Computed values

At the r2SCAN+rVV10 level, Al2CuKSeS3 in Ama2, #40 (remark: or more) shows a highest hole effective mass in any crystal direction of 50 m_0.

At the r2SCAN, averaged at 300 K level, magnesium germanium nitride in I-42d, #122 shows a mean hole effective mass mh* of 1.16 m_0.

At the r2SCAN+rVV10 level, BaIr2As2 in I4/mmm shows a magnetic moment of 0.00 μ_B/atom.

At the HSE06 level, cubic cadmium monosulfide in F-43m, #216 shows a calculated min. direct gap of 2.11 eV. Experimentally, it has a band gap of 2.4 eV (zincblende, 300 K, direct).

According to r2SCAN, RhAlO3 in C2/m, #12 (remark: without LO-TO splitting) has a top zone-centre optical mode of 798 1/cm.

At the r2SCAN level, LaVGe3 in P63/mmc shows a largest atomic magnetic moment of 1.59 μB, a magnetic polarization J of 0.00 T, an absolute DOS spin polarization at EF of 0.0 % and an energy by which FM order is favored over the best competing order of -140 meV per magnetic atom.

According to r2SCAN, Mg3BaS4 in Pm, #6 has a magnetic moment of 0.00 μ_B/atom.

At the PBEsol level, Co4CsP3 in P4mm, #99 shows a volume of 15.9 Å³/atom.